{"formula": "silicon (space group Fd-3m) substitutionally doped with arsenic to 9.2×10²⁰ atoms/cm³ (1.85 atomic percent)", "case": "periodic array of neutral dopants, at the undoped r2SCAN lattice, no spin-orbit coupling", "xc": "r2SCAN", "remark": "not checked against measurements", "host-core-aligned shift of the valence band maximum (VBM) with doping [eV]": -0.059, "spectral weight retained by the valence band edge [%]": 99, "As-projected weight of the valence-band edge [%]": 1.7, "dopant-induced CB edge shift (host-core reference) [eV]": -0.067, "spectral weight PKm(k) of the conduction band edge state [%]": 95, "As-projected weight of the conduction-band edge [%]": 4.0}
{"formula": "HfO2 glass", "case": "one H2 molecule, at one cell's lowest site, centred 1.44 Å from the nearest atom of the undisturbed glass, closest contact H to O 1.88 Å, at rest", "xc": "r2SCAN+rVV10", "remark": "a learned potential made the glass; bonds of the glass change; for the intact gas, which may also react with the glass", "Bader charge q_mol of the molecule [e]": 0.00, "molecular bond length [angstrom]": 0.762, "maximum displacement magnitude among the glass matrix atoms [angstrom]": 1.12, "E_strain (glass) [eV]": 0.46, "residual network strain energy once the penetrant is removed [eV]": 0.38}
{"formula": "amorphous indium-zinc oxide (1:1 In:Zn)", "case": "O atom (bonded to 3 In; 2.89 Å from the defect) at interstitial H (charge -1; as a hydroxyl; nearest metals Zn at 2.0 Å, In at 2.4 Å, In at 2.7 Å, In at 2.7 Å and In at 3.0 Å)", "xc": "r2SCAN", "remark": "such values missed their lab check; a learned potential made the glass; metals trap two of the electrons, and in HSE06 such forms are almost never as stable as charge +1", "C_Q(¹⁷O) [MHz]": 5.22, "ηQ": 0.36}
{"formula": "clean wurtzite ZnO(10-10) surface", "case": "reaction HfCl3* → HfCl2* + Cl* (further dissociation; following HfCl4 → HfCl3* + Cl*; the grafted Hf is bonded to three O of the surface), 1.34 nm² cell", "xc": "r2SCAN+rVV10", "zero-point energy correction to the activation energy [eV]": -0.01, "ZPE(final state) − ZPE(initial state) [eV]": 0.01}
{"formula": "ordered Hf0.5Zr0.5O2", "sg": "Cmmm", "case": "interstitial Cr atom", "xc": "r2SCAN", "remark": "a lower state may be missing", "number of unpaired electrons in the +5 charge state": 1, "number of unpaired electrons in the +4 charge state": 2, "number of unpaired electrons in the +3 charge state": 3, "number of unpaired electrons in the +2 charge state": 2, "number of unpaired electrons in the 0 charge state": 0.0, "local magnetic moment on the Cr atom in charge state +5, within its PAW sphere [μ_B]": 1.06}
{"formula": "gas-phase reaction GeCl2(NMe2)2 → GeCl(NMe2)2 + Cl", "xc": "ωB97M(2)//PBE0-D3(BJ)", "bond dissociation energy at 298 K (as an enthalpy) [kJ/mol]": 400.8}
{"formula": "clean Cu(111) surface", "case": "reaction benzotriazole → C6H4N3* + H* (by N-H scission), 0.88 nm² cell, gas at 10 Pa", "xc": "transition-state theory on r2SCAN+rVV10", "remark": "this method missed its lab check on sticking probabilities; assumes that the H is carried off", "log10 of net reaction events per site per second at 150 °C, disregarding competing reactions": 4.3, "log10 of net reaction events per site per second at 250 °C, disregarding competing reactions": 3.9, "log10 of net reaction events per site per second at 350 °C, disregarding competing reactions": 3.3, "log10 of net reaction events per site per second at 450 °C, disregarding competing reactions": 2.9}
{"formula": "the reaction cyclo[C(C(C)(CH3))CCHC(CH3)(O)CHCH]* + O* → cyclo[C(C(C)(CH2))CCHC(CH3)(O)CHCH]* + OH* on Ru(10-11)", "xc": "harmonic transition-state theory on rev-vdW-DF2", "remark": "this method missed its lab check on barriers", "log₁₀(k1/s⁻¹), forward step, per site with θ = 1 for each adsorbed reactant, T = 200 °C": -1.4, "log₁₀(k1/s⁻¹), forward step, per site with θ = 1 for each adsorbed reactant, T = 300 °C": 1.1, "log₁₀(k1/s⁻¹), forward step, per site with θ = 1 for each adsorbed reactant, T = 400 °C": 2.8, "log10 of the site-normalized backward rate constant in s⁻¹ at unit coverages, 300 °C": 3.8}
{"formula": "isolated neutral K–Ti atom pair", "case": "lowest electronic state found, relative to the separate atoms", "xc": "scalar-relativistic MP2", "remark": "not checked against measurements", "interatomic potential at 0.25 Å [eV]": 5163.5, "interatomic potential at 0.3 Å [eV]": 3396.3, "interatomic potential at 0.35 Å [eV]": 2325.7, "interatomic potential at 0.4 Å [eV]": 1643.5, "interatomic potential at 0.45 Å [eV]": 1191.5, "interatomic potential at 0.6 Å [eV]": 532.2}
{"formula": "gaseous NbOF2", "case": "name: difluorooxoniobium", "xc": "ωB97X-D3(BJ)", "zero-point vibrational energy [eV]": 0.181}
{"formula": "BaOs2P2", "sg": "I4/mmm", "case": "r2SCAN structure", "xc": "HSE06 + Boltzmann transport with a constant mean free path", "remark": "not checked against measurements", "Δρ⊥/ρ0 (orbital, averaged over three axes, Bλ = 100 T·nm) [%]": 0.50, "Δρ⊥/ρ0 (orbital, averaged over three axes, Bλ = 1000 T·nm) [%]": 28, "relative resistivity change from orbital motion in a longitudinal magnetic field, averaged over three axes at Bℓ = 100 T nm [%]": 0.17, "relative resistivity change from orbital motion in a longitudinal magnetic field, averaged over three axes at Bℓ = 1000 T nm [%]": 4.8}
{"formula": "substitutional F at the O site in a-InGaZnO with In:Ga:Zn = 1:3:2", "case": "at an O site originally bonded to Ga at 1.84 Å, Zn at 1.89 Å, In at 2.16 Å", "xc": "HISS", "remark": "a learned potential made the glass; not checked against measurements; one site in one model; may include the glass's own relaxation; the ion has left its site, so it's more like an interstitial near a neutral vacancy", "(+1/-1) CTL below the CBM [eV]": -0.13}
{"formula": "F-43m SiGe containing 8.7×10²⁰ cm⁻³ of C_Ge defects (3.7% of Ge sites)", "case": "ordered alloy, periodic array of neutral dopants, at the undoped r2SCAN lattice, no spin-orbit coupling", "xc": "TASK on r2SCAN geometries", "remark": "not checked against measurements", "undoped-host L-valley offset EL − Ec [eV]": 0.541}
{"formula": "amorphous gallium-zinc oxide (1:2 Ga:Zn)", "case": "O atom (bonded to 1 Ga and 3 Zn; 3.96 Å from the defect) at interstitial H (charge -1; as a hydroxyl; nearest metals Zn at 2.4 Å, Ga at 2.4 Å, Zn at 2.4 Å, Zn at 2.7 Å and Zn at 2.7 Å)", "xc": "HSE06 on r2SCAN geometries", "remark": "such values missed their lab check; a learned potential made the glass; metals trap two of the electrons, and in HSE06 such forms are almost never as stable as charge +1", "C_Q(¹⁷O) [MHz]": 2.49}
{"formula": "Ir-on-Ir(111) thermal ALD with the Ir(C2H4)2(acac) half-cycle followed by the CH3CH2OH half-cycle", "case": "doses: 10 Pa for 2 s then 100 Pa for 10 s, with 5 s purges, acac: acetylacetonate", "xc": "a mean-field microkinetic model on rev-vdW-DF2 (worse than guessing on published processes)", "remark": "this model missed its lab check; the model has no sink for the precursor's carbon, so any that stays limits growth; no growth of Ir, with solid C favoured; that may be false, as this functional puts deposition too far uphill; not yet steady", "net Ir growth per cycle at 100 °C [atoms/nm²]": 0.00}
{"formula": "hydroxylated (-111) surface of monoclinic ZrO2 with 4.5 bridging OH groups per nm²", "case": "C atom (in C6H4N3; bonded to N and 2 C; one of 2 alike) of reacted benzotriazole (split into C6H4N3 (on Zr) and H (on O)), coverage 0.75 per nm²", "xc": "PBEsol ΔSCF on r2SCAN+rVV10 geometries", "remark": "its lab check passed, but had no case like this; other products may be lower", "C 1s core-electron binding energy (CEBE) from the adsorbate-free substrate's vacuum level on a scale anchored to one measured line [eV]": 290.27}
{"formula": "elemental silicon-I", "case": "interstitial Nb atom, charge +2, spin 3/2, about Td symmetry, nucleus: Nb with 10 Si at 2.49 to 2.79 Å, part of the defect and with the most spin", "xc": "HSE06", "remark": "not checked against measurements; sensitive to the k-mesh", "⁹³Nb quadrupole coupling constant e²Qq/h [MHz]": 0.00}
{"formula": "CFO* dissociation to CF* + O* at the (110) surface of molybdenum", "xc": "RPBE//rev-vdW-DF2", "forward activation barrier from the adsorbed reactant [eV]": 0.35}
{"formula": "H3PO4-promoted hydrolytic cleavage of the Si(NH2)2-NH bond (Si–N) in cyclic Si(NH2)2NH(SiH2NH) (a cluster model for silicon nitride) in water", "case": "3 further explicit waters, etchant at 1 mol/L, associative path", "xc": "r2SCAN-D4/SMD//B3LYP-D4", "remark": "this method missed its lab check", "Gibbs free energy change for forming the third intermediate (adduct) from the isolated reactants at 25 °C [kJ/mol]": -75.7, "Gibbs energy of the fourth transition state relative to the separated reactants (Si-O forms and H transfer, 25 °C) [kJ/mol]": -38.2, "free energy of the adduct INT4 relative to the isolated reactants at 25 °C [kJ/mol]": -113.4, "Gibbs free energy of the fifth transition state (Si–O bond cleavage) relative to the separated reactants at 25 °C [kJ/mol]": -29.5, "Gibbs free energy of the fifth intermediate (adduct) relative to the separated reactants at 25 °C [kJ/mol]": -89.1, "Gibbs free energy of TS6 (Si-N bond cleavage) relative to the separated reactants at 25 °C [kJ/mol]": -80.7}
{"formula": "HfO2:(Y,Nb) in the polar Pca2₁ phase, on 6.25% and 6.25% of cation sites respectively", "case": "(001) film at 0% biaxial strain, one quasi-random Hf28Y2Nb2O64 cell", "xc": "r2SCAN+rVV10", "average AIM (Bader) charge of Y [e]": 2.25, "average AIM (Bader) charge of Hf [e]": 2.73, "average AIM (Bader) charge of Nb [e]": 2.88, "average AIM (Bader) charge of O [e]": -1.36}
{"formula": "thermal ALD of WSi2 on Si-terminated tetragonal WSi2(112) from WCl5, then SiHCl3, then H2", "case": "doses: 10 Pa for 2 s then 100 Pa for 10 s then 100 Pa for 10 s, with 5 s purges", "xc": "a mean-field microkinetic model on optB88-vdW//rev-vdW-DF2 (worse than guessing on published processes)", "remark": "this model missed its lab check; some by-products' volatility is assumed; saturation is unsure, as dense layers rebuild the surface; no growth of WSi2, with solid WCl2 favoured; that may be false, as this functional puts deposition too far uphill", "net Si growth per cycle at 200 °C [atoms/nm²]": 0.00, "net W growth per cycle at 200 °C [atoms/nm²]": 0.00}
{"formula": "hydrogen transfer from adsorbed SiHBr3 to the Si-terminated TiSi(210) surface (b < c < a setting) to form adsorbed SiBr3", "xc": "harmonic transition-state theory on rev-vdW-DF2", "remark": "this method missed its lab check on barriers; it probably has a faster way to split", "log10 of the forward rate coefficient in s⁻¹ at 200 °C": 12.7, "log10 of the forward rate coefficient in s⁻¹ at 300 °C": 12.7, "log10 of the forward rate coefficient in s⁻¹ at 400 °C": 12.7, "log10 of the site-normalized backward rate constant in s⁻¹ at unit coverages, 300 °C": 9.0, "reactive sticking coefficient at 300 °C (log10)": 0.0}
{"formula": "clean W(110) surface", "case": "HfCl4 adsorbed on a full inhibitor layer of butanethiol (bound by BuSH → C4H9* + S* + ½ H2; 2.7 per nm²), less one molecule per cell,, 1.48 nm² cell", "xc": "transition-state theory on rev-vdW-DF2//r2SCAN+rVV10", "remark": "not checked against measurements; with estimated vibrations", "activation energy of non-dissociative desorption at 250 °C (Arrhenius) [eV]": 1.82, "log10 of the first-order rate constant for molecular desorption in s⁻¹ at 150 °C": -3.4, "log10 of the first-order rate constant for molecular desorption in s⁻¹ at 250 °C": 0.8, "log10 of the first-order rate constant for molecular desorption in s⁻¹ at 350 °C": 3.6}
{"formula": "clean Cu2O(111) surface", "case": "ordered monolayer of the thiol C6H6S (R-SH → RS* + H*, R = phenyl, H* on a surface anion), 3.23 molecules per nm², 1 per cell", "xc": "rev-vdW-DF2", "remark": "this kind of calculation missed its lab check; such tilts were far too large; a non-stoichiometric surface may be more stable; includes a rearrangement of the surface", "chain tilt θt away from the perpendicular to the surface [degrees]": 50}